Computed values

formula & symmetry & case & method & remark & result \\
\hline
LaMnSbO6 & P312 & - & GGA-PBEsol & - & lowest optical phonon at the zone centre (negative if imaginary) 121.0 cm⁻¹ \\
monazite-type europium orthophosphate & - & neutral V$_{O}$ defect (site 4 of 4), 24-atom cell, from the pure elements & HSE & doubtful: it includes the strain energy of another functional's geometry & formation energy 5.0 eV \\
rhenium(VI) oxide & P6/mmm & - & DFT-LDA & - & density of states within about 0.2 eV of the Fermi level 0.196 states/eV per atom; mean Fermi velocity 7.478 10⁵ m/s \\
NiAs-type IrSn & - & - & GGA-PBEsol & - & density of states within about 0.4 eV of the Fermi level 0.449 states/eV per atom \\
ordered Zr$_{3}$In$_{0.5}$Al$_{0.5}$ & Pm$\bar{3}$ & neutral V$_{In}$ defect, 32-atom cell, from the pure elements & HSE & doubtful: it includes the strain energy of another functional's geometry & formation energy 3.8 eV \\
Sc$_{4}$RuAg$_{3}$ (110) surface & P4/mmm & 11.5 Å film & HSE & - & density of states within about 0.2 eV of the Fermi level 0.579 states/eV per atom \\
Zr$_{4}$Nb$_{2}$Fe$_{3}$Zn$_{3}$ & C2/m & - & r²SCAN & doubtful: the cell and its end members may not have kept one structure & energy of mixing from Nb2FeZn and Zr2FeZn in the P4/mmm structure -10.23 meV/atom \\
iron monoboride & Cmcm & Li$_{Fe}$ defect, 1 in 12 & r²SCAN & - & density of states within about 0.4 eV of the Fermi level 0.441 states/eV per atom; spin polarisation near the Fermi level -42.23 %; net spin moment of the cell 20.21 μB; largest spin moment on one atom 2.174 μB \\
Si$_{5}$C & P2/m & neutral V$_{Si}$ defect (site 3 of 5), 24-atom cell, Si-rich & r²SCAN & - & formation energy 1.4 eV \\
HfRhPtIn (100) surface & I$\bar{4}$m2 & 4.2 Å film & HSE & doubtful: it includes the strain energy of another functional's geometry & surface energy 1.6 J/m2 \\
Sc$_{3}$InO$_{2}$ & Pmmn & - & HSE & - & density of states within about 0.4 eV of the Fermi level 0.235 states/eV per atom \\
V$_{4}$Cr$_{2}$Mn$_{3}$ (0001) surface & P$\bar{3}$m1 & 14.9 Å film & HSE & - & work function 4.2 eV \\
ZrIrCu (100) surface & Cmcm & 6.3 Å film & r²SCAN & - & surface energy 2.1 J/m2 \\
TiMo$_{3}$Ge$_{8}$ & Pm & - & GGA-PBEsol & - & theoretical band gap 0.0 eV \\
ScCo$_{4}$Al$_{8}$ & I4/mmm & neutral Al$_{Co}$ defect, 26-atom cell, from the pure elements & DFT-LDA & doubtful: it includes the strain energy of another functional's geometry & formation energy 1.0 eV \\
low-temperature orthorhombic NaCN & Pmmn & - & r²SCAN & - & volume 16 Å³/atom \\
Au$_{6}$CuAl$_{2}$ (001) surface & Fmmm & 12.4 Å film & r²SCAN & - & surface energy 1.1 J/m2 \\
CrF5 & Pbcm & Cl substituting for F (site 3 of 4), 1 in 20 & r²SCAN & - & theoretical widest gap near the Fermi level 0.505 eV; theoretical gap between filled and empty levels 0.386 eV \\
Sr$_{3}$AlGaAs$_{4}$ & Cm & - & DFT-LDA & - & density of states within about 0.4 eV of the Fermi level 0.070 states/eV per atom \\
Rb$_{2}$CaThSe$_{4}$ & P2/m & neutral V$_{Rb}$ defect (site 1 of 2), 32-atom cell, from the pure elements & HSE & doubtful: it includes the strain energy of another functional's geometry & formation energy 3.6 eV \\
YClBr$_{2}$ & C2/m & ultrathin sheet, 2 layers & optPBE-vdW & - & electron affinity 3.6 eV \\
Ba$_{4}$CaAl$_{5}$Sn & P$\bar{6}$m2 & - & HISS & doubtful & density of states within about 0.4 eV of the Fermi level 0.230 states/eV per atom \\
La$_{2}$AgSi$_{3}$ & Fmmm & neutral V$_{La}$ defect (next to 2 Ag and 10 Si), 24-atom cell & r²SCAN & - & density of states within about 0.4 eV of the Fermi level 0.425 states/eV per atom \\
diarsenic trioxide & - & Si$_{As}$ defect (site 2 of 2) in a sheet, 1 in 8 & HLE17 & - & net spin moment of the cell 1 μB; largest spin moment on one atom 0.339 μB \\
CdZn3Se2Te2 & R3m & (11-20) surface, 10.5 Å film & vdW-DF3-opt1 & doubtful: it includes the strain energy of another functional's geometry & surface energy 0.4 J/m2 \\
CrAl & - & (110) surface slab, about 11 Å thick, with In for the outermost Al & GGA-PBEsol & doubtful & magnetic moment 0.2 μB/atom \\
Sr3ScTa2O9 & P-3m1 & - & HSE & - & density of states within about 0.4 eV of the Fermi level 0.174 states/eV per atom \\
Hf$_{10}$PtSb$_{5}$ & C2 & neutral V$_{Hf}$ defect (6-fold site), 32-atom cell & r²SCAN & - & density of states within about 0.4 eV of the Fermi level 0.656 states/eV per atom \\
GaAl$_{5}$Sb$_{6}$ & Pmm2 & neutral Ga$_{Sb}$ defect (site 1 of 4), 48-atom cell & DD-PBE0 & doubtful & net spin moment of the cell 2 μB \\
Ni8Sn2Sb & Immm & (001) surface, 5.5 Å film & HSE & - & theoretical band gap 0.0 eV \\
Ca$_{2}$AuCuP$_{2}$ & P$\bar{6}$m2 & neutral V$_{P}$ defect (next to 3 Cu), 24-atom cell & DFT-LDA & - & density of states within about 0.4 eV of the Fermi level 0.323 states/eV per atom \\
ordered Ga$_{0.5}$Al$_{0.5}$O & R$\bar{3}$m & Pb$_{Al}$ defect, 25% Pb & r²SCAN & - & lattice constant a 2.940 Å; lattice constant c 19.15 Å; mean distance from the doped site to its 6 nearest neighbours 2.116 Å; change in volume per atom 16.07 % \\